Computed values

DFT-PBEsol predicts that a 2-atom Ru cluster on hydroxylated monoclinic HfO2(-111), with 2.3 terminal OH and 2.3 bridging OH per nm² (lowest form found, unreacted with the surface) (remark: the same calculation in r2SCAN+rVV10 missed its lab check; the intact adatom is only metastable; rests on an intact structure that is metastable against reacting with the surface) has a −E_form per atom of the adsorbed cluster, relative to isolated adatoms (positive = stable) of 0.68 eV and a single-atom removal energy, referenced to an isolated adatom on the surface of 1.36 eV.
HSE06+D3(BJ)//r²SCAN+rVV10 gives Ta_6/β-Si3N4(10-10), NH2 density 4.5 nm⁻², NH density 4.5 nm⁻² (lowest form found, unreacted with the surface) (remark: the same calculation in r2SCAN+rVV10 missed its lab check; rests on an intact structure that is metastable against reacting with the surface) a −E_form per atom of the adsorbed cluster, relative to isolated adatoms (positive = stable) of 3.35 eV, a mean adsorption energy per atom relative to free atoms (positive = exothermic) of 5.25 eV and a reaction energy for dissociation into adsorbed fragments of 4 and 2 atoms of 5.67 eV.
RPBE predicts that a 6-atom Mn cluster on Pt(111) (lowest form found, unreacted with the surface) (remark: the same calculation in r2SCAN+rVV10 missed its lab check) has a −E_form per atom of the adsorbed cluster, relative to isolated adatoms (positive = stable) of -0.09 eV, a single-atom removal energy, referenced to an isolated adatom on the surface of -0.13 eV, a mean adsorption energy per atom relative to free atoms (positive = exothermic) of 3.44 eV, a reaction energy for dissociation into adsorbed fragments of 4 and 2 atoms of -0.07 eV and a reaction energy for dissociation into adsorbed fragments of 3 and 3 atoms of -0.17 eV.
RPBE gives Pd_5 cluster on bare TaN(100) with a distorted cubic structure of the substrate (lowest form found, unreacted with the surface) (remark: the same calculation in r2SCAN+rVV10 missed its lab check; rests on an intact structure that is metastable against reacting with the surface; a soft, vacancy-free slab, unlike the real crystal) a −E_form per atom of the adsorbed cluster, relative to isolated adatoms (positive = stable) of 0.50 eV, a single-atom removal energy, referenced to an isolated adatom on the surface of 1.27 eV, a mean adsorption energy per atom relative to free atoms (positive = exothermic) of 2.90 eV and a reaction energy for dissociation into adsorbed fragments of 3 and 2 atoms of 1.41 eV.